Calculated properties

At the r2SCAN+rVV10 level, TlAgCdTe3 (Cm, No. 8) shows a net moment of 0.00 μB/atom.

At the r2SCAN+rVV10 level, HgNb6Te8 (P-3, No. 147) shows a net moment of 0.00 μB/atom.

At the DFT-r2SCAN level, Ba4SI3 (P2/c, No. 13) shows a net moment of 0.00 μB/atom.

At the DFT-r2SCAN level, Ta2NbC3 (Immm, No. 71) shows a net moment of 0.00 μB/atom.

According to DFT-r2SCAN, LaMg4Zn2 (Cmmm, No. 65) has a net moment of 0.00 μB/atom.

At the DFT-r2SCAN level, Sr2Au6Zn3 (R-3c, No. 167) shows a net moment of 0.00 μB/atom.

At the DFT-r2SCAN level, Mn3Pd (P-4m2, No. 115) shows a net moment of 0.00 μB/atom.

At the DFT-r2SCAN level, SrCa(CO3)2 (Pmc2_1, No. 26) shows a net moment of 0.00 μB/atom.

According to DFT-HSE06, perovskite NdRhO3 (remark: 4f moments left out) has a net moment of 0.00 μB/atom.

According to DFT-r2SCAN, Cu2SiS3 (Cmc21) has a net moment of 0.00 μB/atom.

At the DFT-r2SCAN level, Ho2W2C3 (C2/m) (remark: 4f moments left out) shows a net moment of 0.00 μB/atom.

At the r2SCAN+rVV10 level, HgGa4Sb4Te (R3m, No. 160) shows a net moment of 0.00 μB/atom.

According to DFT-r2SCAN, Y2Te5 (Cmcm) has a net moment of 0.00 μB/atom.

At the r2SCAN+U level, Cu2Ti3O8 (C2/m, No. 12) shows a net moment of 0.00 μB/atom.

At the r2SCAN+rVV10 level, Lu2TiO5 (Cmcm, No. 63) shows a net moment of 0.00 μB/atom.

According to DFT-r2SCAN, Y6In2N (Fm-3m) (remark: the magnetic order is undecided) has a net moment of 0.07 μB/atom.